formula & symmetry & system & theory & remark & result \\
\hline
wurtzite Al$_{0.67}$Sc$_{0.33}$N(0001) film sandwiched between two Mo(110) electrodes under short-circuit boundary conditions & - & 8 cation planes thick, ordered alloy with zigzag chains of the rarer cation, bcc Mo strained to fit the film, single domain, with Si in place of all the outermost cations at its top interface, polarized toward the top interface & PBEsol on r2SCAN+rVV10 geometries & not checked against measurements & out-of-plane electric field in the film (negative if it opposes the polarization) 5.2 MV/cm \\
SWSe/SeWS bilayer of Janus WSSe in the AbA BcB configuration & - & biaxial strain ε = +4%, site order: bottom to top, uppercase = anion & optB86b-vdW & not checked against measurements & electrostatic potential step (vacuum above minus below) -53.1 mV; interlayer shear mode of rigid layers 16.0 cm-1; interlayer breathing mode of rigid layers 26.9 cm-1; splitting of the top two valence bands at K 64 meV; mean electrostatic potential at the upper layer's atoms minus the lower's -52.0 mV \\
subsurface interstitial O under the Al/Co-terminated CoAl(110) surface & - & the most weakly bound atom of an adsorbed layer of 4.4 O atoms/nm² (3 per cell), with the others left on the surface, most stable site up to 2.15 Å deep & BEEF-vdW on rescaled rev-vdW-DF2 geometries & the same calculation in rev-vdW-DF2 missed its lab check on pure metals & energy relative to O on the surface 1.78 eV \\
clean (101)-oriented anatase-type TiO$_{2}$ surface & - & surface Ti atom (bonded to 5 O, and to N of the adsorbate; 0.7 Å below the adsorbate-free surface's top heavy atom) beside intact adsorbed NH3, surface coverage 0.86 nm⁻² & PBEsol ΔSCF on r2SCAN+rVV10 geometries & less sure for a transition metal in a compound & core-level Ti 2p3/2 binding-energy shift (relative to the substrate's own line) 0.03 eV \\
Hf(cyclo[CCHCHCHCH])(NH) adsorbed on Hf/N-terminated HfN(100) & - & - & rev-vdW-DF2 & - & Hf-N bond length within the adsorbate 2.01 Å \\
reaction Cu(P(CH3)3)(Cp)* + H* → Cu(P(CH3)3)* + CpH* on Al/Cu-terminated η2-CuAl(001) (axes b < c < a) & - & - & rev-vdW-DF2 & this method missed its lab check; the saddle is only one stage's, and another may be higher; DFT didn't follow the whole path & activation barrier from the separately adsorbed reactants 0.64 eV \\
rhombohedral perovskite AlLaO$_{3}$ & - & Ru dopant on a La site, under the most favourable growth conditions for the dopant, Δμ_Ru = 0 eV and Δμ_La = -7.09 eV relative to the elemental phases & r2SCAN with HSE06 band edges & not checked against measurements & formation energy with Fermi level at valence band top (charge -3) 14.66 eV; formation energy with Fermi level in mid gap 3.03 eV \\
(CH3)3CNH2 adsorbed on Ir(111) precovered with 1.9 (EtCp) per nm² & - & 1.61 nm² cell & RPBE//rev-vdW-DF2 & the same calculation in rev-vdW-DF2 missed its lab check on clean surfaces & adsorption energy (negative if bound) 0.06 eV \\
single W adatom on the Mo(110) surface alloy with 25 at.% Sb in the outermost layer & - & - & r2SCAN+rVV10 & this method missed its lab check on metal adatoms; a lower site may have been missed; the added element's arrangement is assumed; one such structure, met by chance & adsorption energy from the free atom, once it has entered or rearranged the surface -8.800 eV \\
YAl3N4 & Cm & Re on Y's site, an ordered alloy, with the pure elements as reservoirs & HSE06 & a hybrid suits this metal reservoir poorly; not checked against measurements & formation energy with Fermi level at valence band top (charge 0) 4.53 eV; formation energy with Fermi level at valence band top (charge -2) 11.46 eV \\
HfO$_{2}$ & Pca2$_{1}$ & O self-interstitial, N↑ − N↓ equivalent to 0 μB at q = 0 and 1 μB at q = -1 & DD-r2SCAN & a lower electronic state was found; one charge is never the lowest (negative U); from an extrapolated curve; such values missed their lab check & relaxation energy (charge -1, from the geometry of charge 0) 4.18 eV; Huang Rhys factor (charge -1, from the geometry of charge 0) 110 \\
gaseous Hf(GeH3)(NMe2)3 & - & name: tris(dimethylamido)(germyl)hafnium & ωB97M-V//ωB97X-D3(BJ) & - & N 2p share of the orbital emptied by vertical ionization 66 %; H 1s share of the orbital emptied by vertical ionization 18 %; Hf 5d share of the orbital emptied by vertical ionization 8 %; root-mean-square radius of the orbital emptied by vertical ionization 1.6 Å \\